Compound; Symmetry; System; Theory; Average DOS within approximately ±0.4 eV of the Fermi level [states/eV per atom]
S4 Sn1 Ta1; No. 10; neutral tin interstitial (Sn_i), supercell of 24 atoms; PBE+D3(BJ); 0.323